crystal & symmetry & case & method & specific surface energy [J/m^2] \\
\hline
Ba15ZnO4F24 & Cm & (010) surface & DFT (r2SCAN) & 0.68 \\
Ca$_2$O$_4$Pt & Pbam & (120) slab & DFT (r2SCAN) & 1.64 \\